Simulation summary

compound & space group & case & functional & surface energy [J/m2] \\
\hline
Sc₄RuZnGa₂ & R-3m, rhombohedral & (10-10) facet, t_film = 5.3 Å & PET-OMat-S (machine-learned potential) & 1.39 \\